Calculated properties

HSE06 predicts that CaZrO3 in R3c has a theoretical band gap of 6.07 eV.
r2SCAN gives the (10-2) face of Sc6Se2Te in P2_1/c a work function of 3.41 eV.